| Crystal | Case | Functional | Remark | Result |
|---|---|---|---|---|
| single Mn atom on freestanding 1H-phase MoSe2 monolayer with two Se vacancies on opposite faces at nearest sites | where the atom settles on the sheet | r2SCAN+rVV10 | this method missed its lab check | vertical distance from the sheet midplane 1.92 angstrom |
| InGaZnO4 with an amorphous structure | Zn atom (neighbours O at 1.91, 2.01, 2.07 and 2.34 Å; nearest metal Ga at 2.98 Å; 2.04 Å from the defect) at an O vacancy (charge +2; the missing O was bonded to 1 In, 1 Ga and 1 Zn; nearest metals Zn at 2.0 Å, Ga at 2.3 Å, In at 2.5 Å, Ga at 3.1 Å and Ga at 3.3 Å) | LAK ΔSCF on r2SCAN geometries | not checked against measurements; a learned potential made the glass; without the cell's charged background, about 0.2 eV higher per unit of positive charge | XPS chemical shift ΔE_b of the Zn 2p level relative to its mean in the defect-free film 0.79 eV |
| SiH2SiH2/NbSi2(10-12) (Si-terminated) | - | RPBE//rev-vdW-DF2 | the same calculation in rev-vdW-DF2 missed its lab check; an adsorbate has partly split | E_f (vs. SiH4(g), H2(g)) -0.83 eV |
| amorphous 1:1:2 indium-gallium-zinc oxide | Zn atom (bonded to 4 O at 1.93 to 2.11 Å) (the higher in coupling of 2 such), non-defective cell, melt-quench realization 2 | LAK on r2SCAN geometries | such values missed their lab check; a learned potential made the glass; the sign means little, as η is near 1 | ⁶⁷Zn NMR quadrupolar coupling parameter C_Q 20.1 MHz |
| beta-silicon nitride | rhenium at the silicon position, M_tot = 1 μ_B at q = +2, M_tot = 2 μ_B at q = +1 | DFT (r2SCAN) | such energies were too low in their lab check | vertical emission energy for radiative electron capture at charge state +2 3.92 eV; E_abs for hole photoemission to the valence band from q = +2 (vertical) 1.07 eV |
| a-SiO2 with an OH site density of 4.1 sites/nm² | reaction OH* + pyrrole → NC4H4* + H2O, 1.45 nm² supercell | r2SCAN+rVV10 | not checked against measurements; one patch of a glass that a learned potential made; the slab has a lower form | energy of the adsorbed products relative to the separated reactants 0.35 eV; overall reaction energy, separated reactants to separated products 0.58 eV; E_des of the gaseous product 0.23 eV |
| 4 ML MoSe2 film with an AbA-CaC-AbA-BcB stacking pattern | site letters run upward through the stack, cations lowercase and anions uppercase | rev-vdW-DF2 with spin-orbit coupling | not checked against measurements | avg. ESP at layer 2 atoms minus avg. ESP at layer 1 atoms (bottom-up numbering) 61.2 mV; avg. ESP at layer 3 atoms minus avg. ESP at layer 2 atoms (bottom-up numbering) -52.7 mV; avg. ESP at layer 4 atoms minus avg. ESP at layer 3 atoms (bottom-up numbering) -63.3 mV |
| (21-30)-plane 180° domain wall of wz-MgSe | at -3% biaxial strain transverse to the polar axis, IDB* domain wall, kink-to-kink distance 2½ cells, step carried by the kinks already present | r2SCAN+rVV10 | - | Mg mean bond length (domain interior) 2.540 angstrom; mean bond distance around Mg atoms at the domain wall 2.533 angstrom; Mg mean bond length (moving domain wall, transition state) 2.527 angstrom |